Relaxed structures from a DFT study of the reaction Rh(MeCp)(chd)* → Rh(cyclo[CH2CHCHCHCHCH])(MeCp)* + H* on Rh(211) precovered with 7.9 O per nm²

They can include metastable forms and reference structures, such as a clean host or a free molecule. Learned potentials proposed many of the starting structures, and made any amorphous part.

A slab (O14Rh120), relaxed in rev-vdW-DF2 with the first 60 atoms held:
134
Lattice="13.4753 0 0 -2.6951 13.2031 0 0 0 25" pbc="T T F"
Rh 6.738 0 6
Rh -0.27 1.32 6
Rh 6.199 2.641 6
Rh -0.808 3.961 6
Rh 5.66 5.281 6
Rh -1.347 6.601 6
Rh 5.121 7.922 6
Rh -1.887 9.242 6
Rh 4.582 10.562 6
Rh -2.426 11.883 6
Rh 2.156 0.44 6.778
Rh 8.624 1.76 6.778
Rh 1.617 3.081 6.778
Rh 8.085 4.401 6.778
Rh 1.078 5.721 6.778
Rh 7.546 7.042 6.778
Rh 0.539 8.362 6.778
Rh 7.007 9.682 6.778
Rh 0 11.002 6.778
Rh 6.468 12.323 6.778
Rh 11.05 0.88 7.556
Rh 4.043 2.2 7.556
Rh 10.511 3.521 7.556
Rh 3.504 4.841 7.556
Rh 9.972 6.161 7.556
Rh 2.965 7.482 7.556
Rh 9.433 8.802 7.556
Rh 2.426 10.122 7.556
Rh 8.894 11.443 7.556
Rh 1.887 12.763 7.556
Rh 0 0 8.334
Rh 6.468 1.32 8.334
Rh -0.539 2.641 8.334
Rh 5.929 3.961 8.334
Rh -1.078 5.281 8.334
Rh 5.39 6.601 8.334
Rh -1.617 7.922 8.334
Rh 4.851 9.242 8.334
Rh -2.156 10.562 8.334
Rh 4.312 11.883 8.334
Rh 8.894 0.44 9.112
Rh 1.887 1.76 9.112
Rh 8.355 3.081 9.112
Rh 1.347 4.401 9.112
Rh 7.816 5.721 9.112
Rh 0.808 7.042 9.112
Rh 7.277 8.362 9.112
Rh 0.27 9.682 9.112
Rh 6.738 11.002 9.112
Rh -0.269 12.323 9.112
Rh 4.312 0.88 9.89
Rh 10.78 2.2 9.89
Rh 3.773 3.521 9.89
Rh 10.241 4.841 9.89
Rh 3.234 6.161 9.89
Rh 9.702 7.482 9.89
Rh 2.695 8.802 9.89
Rh 9.163 10.122 9.89
Rh 2.156 11.443 9.89
Rh 8.624 12.763 9.89
Rh 13.202 1.325 10.624
Rh 12.657 3.973 10.629
Rh 11.579 9.247 10.624
Rh 4.598 10.545 10.644
Rh 4.031 13.182 10.641
Rh 6.192 2.606 10.664
Rh 5.644 5.263 10.65
Rh 12.113 6.617 10.66
Rh 5.104 7.899 10.687
Rh 11.033 11.883 10.658
Rh 2.145 0.452 11.399
Rh 1.594 3.09 11.395
Rh 8.082 4.399 11.397
Rh 1.061 5.735 11.394
Rh 0.515 8.377 11.417
Rh 6.998 9.682 11.424
Rh -0.01 11.019 11.391
Rh 6.467 12.313 11.404
Rh 8.59 1.745 11.469
Rh 7.489 7.025 11.489
Rh 11.064 0.878 12.156
Rh 4.026 2.209 12.162
Rh 10.515 3.528 12.16
Rh 3.472 4.848 12.185
Rh 9.974 6.161 12.155
Rh 2.934 7.495 12.173
Rh 9.395 8.804 12.161
Rh 2.419 10.131 12.182
Rh 8.893 11.443 12.175
Rh 1.865 12.773 12.182
Rh 0.005 0.029 13.008
Rh 12.915 2.678 12.981
Rh 5.911 3.855 12.97
Rh 12.384 5.317 13.011
Rh 11.296 10.615 13.041
Rh 4.32 11.796 12.963
Rh 6.481 1.219 13.104
Rh 5.361 6.486 13.12
Rh 11.806 7.946 13.056
Rh 4.78 9.176 13.05
Rh 1.766 1.822 13.723
Rh 1.252 4.431 13.662
Rh 0.723 7.052 13.718
Rh -0.313 12.409 13.676
Rh 8.946 0.42 13.828
Rh 7.238 8.262 13.85
Rh 0.25 9.803 13.79
Rh 8.402 2.993 13.854
Rh 7.81 5.655 13.862
Rh 6.768 10.929 14.177
Rh 10.96 2.204 14.491
Rh 10.382 4.852 14.513
Rh 9.744 7.444 14.499
Rh 2.607 8.91 14.54
O -1.568 9.368 14.487
Rh 9.249 10.098 14.538
Rh 8.789 12.746 14.524
Rh 4.143 1.067 14.629
Rh 3.771 3.758 14.597
O 6.945 4.043 14.627
Rh 3.059 6.294 14.634
Rh 2.25 11.734 14.622
O 5.287 12.11 14.645
O 5.781 9.276 14.718
O 5.859 0.283 14.853
O 4.756 5.466 14.859
O 2.784 2.232 15.362
O 1.666 7.334 15.438
O 1.386 10.218 15.403
O 10.191 0.683 15.455
O 9.652 3.29 15.453
O 9.048 5.909 15.488
O 8.456 8.55 15.472
O 8.142 11.269 15.636
